DFT results

1. SnGe4S4Se (Cm, No. 8), neutral vacant S site (site 4 of 4), supercell size: 30 atoms: HISS calculated widest gap near the Fermi level 0.593 eV, calculated gap between filled and empty levels 0.593 eV
2. Ca3Cu2Zn2P4 (P-3m1, No. 164): HSE (remark: doubtful) calculated widest gap near the Fermi level 0.682 eV
3. CaFeGaO4 (Cmcm, No. 63), Co-for-Fe substitution, 1 of 6 replaced: HISS calculated widest gap near the Fermi level 4.557 eV, calculated gap between filled and empty levels 4.557 eV, net spin moment of the cell 1 μB, largest spin moment on one atom 4.023 μB
4. ilmenite-type ZnSiO3, Au-for-Zn substitution, 1 of 8 replaced: mBEEF calculated widest gap near the Fermi level 2.308 eV, calculated gap between filled and empty levels 0.000 eV
5. Li3TaSSe3 (R3m, No. 160), Cl-for-Se substitution, 1 of 12 replaced: r²SCAN calculated widest gap near the Fermi level 2.123 eV, calculated gap between filled and empty levels 0.816 eV
6. ZrS2Br2, neutral vacant Zr site in a sheet, supercell size: 30 atoms: HSE calculated widest gap near the Fermi level 2.285 eV, calculated gap between filled and empty levels 0.257 eV
7. CaAl2O4 (P2_1/m, No. 11), Cd-for-Ca substitution, 1 of 4 replaced: HSE calculated widest gap near the Fermi level 5.573 eV, calculated gap between filled and empty levels 5.573 eV
8. Al7As3Sb4 (R3m, No. 160), neutral Sb-on-As antisite defect (site 2 of 3), supercell size: 42 atoms: PBEsol+D3(BJ) calculated widest gap near the Fermi level 0.427 eV, calculated gap between filled and empty levels 0.427 eV